First-principles data

When WMo<sub>2</sub>NbSe<sub>8</sub> (Pmm2, orthorhombic) (-0.75% biaxial strain in the (010) plane) is calculated with r2SCAN+D3(BJ), the lattice constant a is 3.317 Å, the lattice constant b is 12.93 Å, the lattice constant c is 5.749 Å, the density is 7.411 g/cm³, the mean distance to the nearest neighbour is 2.530 Å and the shortest distance from Mo to its first shell of neighbours is 2.526 Å.

We ran r²SCAN on RuZrSr<sub>3</sub>O<sub>7</sub> (I4mm, tetragonal) and found that its formation energy is -2.82 eV per atom.